Computed values

- hexagonal AsAuN₂Ti₄ [P6̄m2]: r²SCAN cell length a 3.104 angstrom, c-axis length 12.55 angstrom, crystal density 7.791 g/cm³, mean nearest-neighbour distance 2.254 angstrom, shortest interatomic contact 2.091 angstrom
- monoclinic Ga₂In₂P₃Sb [Pm], As on the Sb site, site fraction 1/4: r²SCAN cell length a 7.133 angstrom, unit-cell edge length b 4.095 angstrom, c-axis length 7.181 angstrom, mean dopant–neighbour distance over the 4 closest atoms 2.527 angstrom, volume change per atom -1.619 %